According to MACE-MPA-0 (machine-learned potential), CoPtIr2Ge2Si6 (space group Pm, #6) (-3% biaxial strain in the (001) plane) has an atomic volume of 15.3 Å^3/atom. According to PBEsol, LiCd2InTe4 (space group I-42m) (remark: without LO-TO splitting) has a highest-frequency Γ mode without LO–TO splitting of 321 cm-1. According to PET-OMat-S (machine-learned potential), Zr3TaSe8 (space group R-3m, #166) (remark: doubtful: it includes the strain energy of another functional's geometry) has an E_f of -1.19 eV per atom. At the PBEsol level, FrCsNaSb (space group P-3m1, #164) shows an effective mass of electrons of 0.12 m0. At the PBEsol level, LiHg2InSe2S2 (space group P-4, #81) shows an atomic volume of 25.5 Å^3/atom. At the SevenNet-0 (machine-learned potential) level, Al6N4PAs (space group P3m1, #156) (remark: doubtful: it relaxed to a cell whose proportions differ from the given one's by over 8%) shows a lowest optical phonon frequency at Γ (imaginary shown as negative) of 61.14 cm-1. According to r2SCAN+rVV10, SbAlO3 (space group Cm, #8) has an effective mass of electrons of 0.41 m0. At the LDA level, CsMnOSe (space group P4/nmm) (remark: not the ground state) shows a calculated band gap Eg of 0.00 eV. According to PBEsol, TiOF2 (space group C2/c) has an atomic volume of 12.6 Å^3/atom. At the PBEsol level, Mg2Cd2ZnTe5 (space group Imm2) shows a polycrystalline longitudinal sound velocity of 3.465 km s⁻¹, a shear sound speed (polycrystalline) of 1.691 km s⁻¹ and a Debye temperature (elastic) of 177.1 K. At the BEEF-vdW level, CdAsP (space group C2, #5) (remark: doubtful) shows an effective mass of electrons of 0.27 m0. At the PBEsol level, UNi4Al (space group F-43m, #216) (+3% biaxial strain in the (001) plane) shows an atomic volume of 13.4 Å^3/atom. At the r²SCAN level, ZnSnS (space group P21/m) (on the lattice of HgSnS) shows a density of states N(E) averaged over approximately EF ± 0.2 eV of 0.209 states/eV per atom. According to LDA, LiH4PCO3 (space group P2_1/c, #14) (+2.4% uniaxial strain along [010]) (remark: doubtful) has a reciprocal of the direction-averaged inverse hole effective mass of 3.760 m0. At the PBEsol level, Ba3SrPd4Te4 (space group C2) (-0.75% biaxial strain in the (010) plane) shows a total energy per atom referenced to zero strain of 1.098 meV/atom and a mean in-plane stress σ∥ (positive = tensile) of -0.723 GPa. According to HSE06, stannite CZGSe (space group I-42m, #121) has a calculated band gap Eg of 0.82 eV. As measured, Cu2ZnGeSe4 (phase not stated) has a band gap of 1.63 eV (direct). At the PBEsol level, Fe5Co2Ni (space group P4/mmm, #123) shows an E_f of 0.01 eV per atom. According to PBE0, Hg6S2SeTe3 (space group P3m1) (remark: doubtful: the run may have ended in a false, metastable or unconverged electronic or spin state) has a calculated band gap Eg of 0.59 eV. At the SOGGA11 level, Ba3Cu6SiGe2 (space group C2/m) shows a density of states N(E) averaged over approximately EF ± 0.4 eV of 0.426 states/eV per atom. According to SevenNet-0 (machine-learned potential), Mg2ScTiIr2Zn2 (space group P-4m2, #115) has a lowest optical phonon frequency at Γ (imaginary shown as negative) of -28.24 cm-1. According to rVV10, C4S6 (space group P21/c) (-3% biaxial strain in the (010) plane, other dimensions held) has a reciprocal of the direction-averaged inverse hole effective mass of 1.573 m0, a total energy per atom referenced to zero strain of 4.067 meV/atom and a mean in-plane stress σ∥ (positive = tensile) of -1.264 GPa. According to SevenNet-l3i5 (machine-learned potential), W3CP (space group Cmcm, #63) (remark: doubtful: it relaxed to a cell whose proportions differ from the given one's by over 8%) has a lowest optical phonon frequency at Γ (imaginary shown as negative) of -50.45 cm-1. At the HSE06 level, VPt4Si5 (space group P3m1) (+2.4% biaxial strain in the (0001) plane) shows a density of states N(E) averaged over approximately EF ± 0.2 eV of 0.248 states/eV per atom, a total energy per atom referenced to zero strain of 18.31 meV/atom and a mean in-plane stress σ∥ (positive = tensile) of 7.420 GPa. According to PBEsol, Mn2CrGaO6 (space group R3) has a magnetic moment of 0.50 μ_B/atom.